a freestanding Hf₀.₅Zr₀.₅O₂ membrane with (100) faces and 6 cation layers, derived from the polar oIII polymorph (Pca2_1) (clean 1×2 slab, polar axis along c, alternating Hf/Zr layers) was studied in r2SCAN+rVV10 (remark: not checked against measurements), where its specific surface energy (mean of both faces) equals 1.87 J/m², its total energy relative to the bulk m-phase (P21/c) equals 535.8 meV per cation, its energy of the parent bulk crystal relative to the bulk monoclinic (P21/c) phase equals 38.7 meV per cation and its vacuum level difference between the polar faces (positive minus negative) equals -0.19 eV.

CaHfO₃ crystallized in a perovskite lattice (biaxially strained (110) film, ε = -2%, Pnma structure, pseudocubic axes apc ≤ bpc) was studied in PBEsol on r2SCAN+rVV10 geometries (remark: not checked against measurements), where its average Born effective charge of O along the a axis equals -2.69 e, its mean oxygen dynamical effective charge along the b axis equals -2.69 e and its average Born effective charge of O along the c axis equals -2.64 e.

the gas-phase ion-pair formation e⁻ + GeH3(iBu) → GeH3⁻ + iBu⁺ (rearranged) + e⁻ was studied in CCSD(T)//ωB97X-D3(BJ) (remark: not checked against measurements), where its thermochemical threshold at 0 K equals 8.22 eV.

Within HSE06 on r2SCAN+rVV10 geometries, anatase TiO2 with 2 Al for Ti and 1 O vacancy in 8 formula units (lowest arrangement found, (001) film at +2% biaxial strain, space group P-1) (remark: not checked against measurements) is found to have a calculated E_gap of 4.44 eV.

the gas-phase dissociation Ir(acac)(CO) → Ir(CO) + acac (acac: acetylacetonato) was studied in r2SCAN-D4//ωB97X-D3(BJ) (remark: not checked against measurements), where its dissociation energy at 0 K equals 3.73 eV.

CH₃CH(CH)NCHCH(ads) on the mixed Ni–Si termination of NiSi(010) (unit cell edges b < a < c) was studied in rev-vdW-DF2 (remark: this method missed its lab check), where its formation energy (gas-phase references: CH₄, NH₃, H₂) equals 4.08 eV.

substitutional N at the O site in amorphous InGaZnO₄ (site: O, original coordination: 2 Ga (1.84, 1.88 Å) + 1 Zn (2.03 Å), Fermi level: CBM, reference states: ½N₂ and ½O₂) was studied in DFT-r2SCAN (remark: a learned potential made the glass; not checked against measurements, and a related check on crystals missed; a single hole may be bound too weakly; one site in one model), where its defect formation energy E^f[X^q] for q = 0 equals 4.74 eV.

Within transition-state theory on r2SCAN+rVV10, the reaction Hf(NMe2)4 → Hf(NMe2)3* + NMe2* (Hf(NMe2)4 = tetrakis(dimethylamido)hafnium) at a full inhibitor layer of aniline (bound by aniline → aniline*; 1.8 per nm²) on clean Pt(111) (lateral cell area 1.67 nm², under 10 Pa of gas) (remark: not checked against measurements; an unconfirmed saddle; other bonds change too; the inhibitors move aside, over an unknown barrier; the product can fall back, so it assumes a further step that takes 1 s; with estimated vibrations) is found to have a log₁₀ of the net reaction rate per surface site (s⁻¹) at 150 °C, side reactions ignored of -10.9, a log₁₀ of the net reaction rate per surface site (s⁻¹) at 250 °C, side reactions ignored of -12.1 and a log₁₀ of the net reaction rate per surface site (s⁻¹) at 350 °C, side reactions ignored of -13.1.

Within r2SCAN+rVV10, lanthanum-substituted ZrO₂ in the ferroelectric o-phase (Pca21) with a cation doping level of 6.25%, a compensating vacancy concentration of 1.56% of O sites and sequential dopant filling of adjacent (001) cation layers (Pbcm-mediated uniform switching, O displaced through the metal planes, Zr₃₀La₂O₆₃ supercell, no external stress) is found to have an average displacement of the anions with respect to the cations of 0.661 Å and a path-averaged effective charge of an anion of -2.02 e.

SiHF adsorbed on Si-terminated C49-TiSi2(021) (axes a < c < b) was studied in RPBE//rev-vdW-DF2 (remark: the same calculation in rev-vdW-DF2 missed its lab check), where its formation energy (gas-phase references: HF, SiH₄, H₂) equals -1.26 eV.

the reactant complex of the gas-phase insertion ZnCl2 + SiCl2 → Zn(SiCl3)Cl (singlet) was studied in ωB97X-D3(BJ), where its S − S(separated reactants) at 298 K and 1 bar equals -156.8 J/(mol K), its Zn–Cl distance for the extra bond between the two reactants equals 2.42 Å, its Zn-Cl Mayer bond order (extra bond between the reactants) equals 0.44 and its Hirshfeld charge of the first reactant fragment equals 0.01 e.

Within r2SCAN+rVV10, a surface Mo atom (bonded to H and 10 Mo, and to N of the adsorbate; 0.1 Å above the adsorbate-free surface's top heavy atom) beside the adsorbed product of the step N2H4 → NHNH2* + H* (N2H4 dissociates at a bond to H) on clean Mo(110) (adsorbed at a surface density of 0.89 × 10¹⁴ per cm²) (remark: the product may have lower forms) is found to have a Mo-H bond distance of 1.93 Å, a smallest bond length d(Mo–Mo) of 2.69 Å, a maximum Mo–Mo bond length of 3.16 Å and a d(Mo–N_ads) of 2.21 Å.

the Si-O bond-breaking step in wet etching of SiO₂ (modeled by the Si(OSiH₃)(OH)F-OSiH₃ cluster) by liquid water (+3 explicit H2O, pure H2O, associative) was studied in ωB97M-V/SMD//B3LYP-D4 (remark: this method missed its lab check), where its Gibbs free energy of the reactant complex relative to the separated reactants at 25 °C equals 11.5 kJ/mol, its activation free energy from the separated reactants to the first transition state (Si–O bond formation) at 25 °C equals 35.2 kJ/mol, its ΔG(INT1, adduct) at 25 °C relative to separated reactants equals 30.3 kJ/mol, its Gibbs energy ΔG at 25 °C of transition state 2 (3 hydrogen transfers) referenced to infinitely separated reactants equals 58.2 kJ/mol, its Gibbs energy ΔG of the 2nd intermediate (addition complex) relative to the infinitely separated reactants at 25 °C equals 47.7 kJ/mol and its free energy at 25 °C of the third activated complex (cleavage of the Si-O bond) with the separated reactants taken as zero equals 51.1 kJ/mol.

thermal ALD of Al3Ti on Al-terminated Al3Ti(110) from Ti(CH3CH(CH3)O)4, then Al(CH3)3 (doses: 10 Pa for 2 s then 100 Pa for 10 s, with 5 s purges) was studied in a mean-field microkinetic model on r2SCAN+rVV10//rev-vdW-DF2 (worse than guessing on published processes) (remark: this model missed its lab check; the model has no sink for the precursor's carbon, so any that stays limits growth; saturation is unsure, as dense layers rebuild the surface; no growth of Al3Ti, with solid TiC favoured; that may be false, as this functional puts deposition too far uphill; not yet steady), where its net areal density of Al atoms added per cycle at 100 °C equals 0.00 atoms/nm² and its net areal density of Ti atoms added per cycle at 100 °C equals 0.011 atoms/nm².

Within r2SCAN + T-matrix and Boltzmann transport, Si on As's site in zinc-blende InAs [F-43m] (charge -1, no free-carrier scattering) (remark: this method missed its lab check on dopants that give free carriers; the defect's scattering is probably a little low; the host's gap nearly or wholly closes in this functional) is found to have a κ_lat(300 K) at a defect concentration of 1×10¹⁷ cm⁻³ of 24.2 W/m-K, a κL at room temperature with 1 × 10¹⁸ defects/cm³ of 24.1 W/m-K, a lattice thermal conductivity (LTC) with 1 × 10^19 defects/cm^3 at room temperature of 23.7 W/m-K, a lattice thermal conductivity at room temperature for a defect concentration of 1 × 10²⁰ cm⁻³ of 20.7 W/m-K and a lattice part of the thermal conductivity at room temperature with 1 × 10²¹ defects per cm³ of 13.0 W/m-K.

gas-phase FeH(CO)₃ fragmentation yielding FeH(CO)₂ and CO was studied in B2GP-PLYP-D3(BJ)//ωB97X-D3(BJ) (remark: not checked against measurements; a ground state's spin is unsure; spin-contaminated), where its dissociation energy at 0 K equals 2.49 eV.